First-principles data

Ru-Nb-Sn compound Ru<sub>2</sub>NbSn (space group No. 139) by r2SCAN => modulus of elasticity in shear 94 GPa, Young's modulus (Y) 248 GPa
FeAl<sub>2</sub>Te<sub>4</sub> (iron aluminum telluride) (space group No. 82) by r2SCAN => compression modulus 32 GPa
KPtGa4Ge2 (space group R-3m), (10-14) surface by r2SCAN+rVV10 => surface energy γ 0.77 J/m^2
CsSc<sub>2</sub>NbS<sub>4</sub> (cesium scandium niobium sulfide) (space group No. 13), (100) surface by r2SCAN+rVV10 => surface energy γ 0.39 J/m^2